{"compound": "HfZr2PtS8", "space_group": "P2/m", "method": "r2SCAN+D3(BJ)", "heat of formation [eV atom⁻¹]": -1.5}
{"compound": "tetragonal CsAgCdS2", "space_group": "No. 119", "method": "mBJ", "energy at which optical absorption first reaches 10 per micrometre [eV]": 4.029, "R at 589 nm [%]": 16.06, "RI at 589 nm": 2.336, "extinction coefficient at 589 nm": 0.046, "RI at 193 nm": 2.647, "extinction coefficient at 193 nm": 1.237}